YMn2Sn2 (I4/mmm) was studied in PBEsol+DMFT (remark: not the ground state), where its largest long-lived d-shell local moment in the paramagnetic state equals 3.558 μB and its largest instantaneous d-shell magnetic moment equals 3.694 μB. Within PBEsol+DMFT, In$_3$V$_2$NiSe$_6$ (P$\bar{6}$2m) is found to have a largest long-lived d-shell local moment in the paramagnetic state of 1.094 μB, a largest instantaneous d-shell magnetic moment of 2.026 μB and a mass enhancement m*/m of 2.063. MnFe2Pd (I4/mmm) was studied in PBEsol+DMFT (remark: not the ground state), where its largest long-lived d-shell local moment in the paramagnetic state equals 3.446 μB and its largest instantaneous d-shell magnetic moment equals 3.626 μB. ReFeB2 (Amm2) was studied in PBEsol+DMFT, where its largest long-lived d-shell local moment in the paramagnetic state equals 1.031 μB, its largest instantaneous d-shell magnetic moment equals 1.941 μB and its mass enhancement m*/m equals 2.204.